First-principles data

Task: estimate the PBEsol+DMFT result for As substituting for O (site 1 of 4) in MgNiP2O7 (C2) (1 in 21).
Answer: maximum dynamically screened moment of a d shell in the paramagnetic state 1.892 μB and max. instantaneous d moment 1.921 μB

Task: estimate the GGA-PBEsol result for a neutral He interstitial in durangite (AlNaAsO4F) (32-atom cell).
Answer: theoretical maximum bandgap in the neighbourhood of the Fermi energy 3.705 eV and theoretical E_gap (HOMO-LUMO) 3.705 eV

Q: What does HSE06+D3 give for a 2D sheet of InSbSe (Pm, #6) (2 layers)?
A: The theoretical lowest direct band-gap energy E_dir is 1.757 eV.

Task: estimate the r2SCAN+SOC result for a (11-20)-oriented surface of Ga2Mg2Ca2Sr (R-3m, #166) (4.8 Å film).
Answer: electronic density of states near the Fermi level (within about 0.2 eV) 0.739 states/eV per atom

Q: What does HSE give for a neutral vacant Y site (14-fold site) in yttrium monoxide (YO) (R-3m, #166) (28-atom cell, Y-rich) (remark: doubtful: it includes the strain energy of another functional's geometry)?
A: The E_form is 2.69 eV.

Q: What does GGA-PBEsol give for PtWNb14 (Cmmm, #65)?
A: The electronic density of states near the Fermi level (within about 0.4 eV) is 1.004 states/eV per atom.

Task: estimate the PET-OMAD-S (machine-learned potential) result for Cu4C4N4SeS3 (Cm, #8).
Answer: E_form 0.18 eV/atom

Q: What does GGA-PBEsol give for InBiO4 (Cmmm)?
A: The shear modulus (VRH average) is 59.33 GPa, the Hill-averaged Young's modulus is 157.1 GPa, the Poisson's ratio (Hill) is 0.324, the longitudinal wave velocity of the polycrystalline aggregate is 5.335 km/s, the transverse wave speed c_T in a polycrystalline solid is 2.724 km/s and the elastic Debye temperature θ_D is 382.4 K.

Q: What does PET-MAD-S 1.6 (machine-learned potential) give for a (11-20)-oriented surface of ScY2N3 (P-3m1, #164) (8.4 Å film)?
A: The specific surface energy is 2.47 J m⁻².

Q: What does GGA-PBEsol give for a neutral vacant Ti site in Ti3Si (Pm-3n, #223) (32-atom cell, Si-rich)?
A: The E_form is 0.91 eV.

Task: estimate the r²SCAN result for Ti replacing Hf in NiNbHfGe2 (C2/m, #12) (1 in 6).
Answer: a-axis lattice constant 9.627 Å, unit cell dimension b 3.886 Å, c lattice constant 9.416 Å, mean dopant-site bond length (CN = 9) 2.775 Å and change in average atomic volume -0.779 %

Task: estimate the DFT-LDA result for AgSrTeF (P4/nmm, #129) (remark: doubtful: it includes the strain energy of another functional's geometry).
Answer: E_form -2.10 eV/atom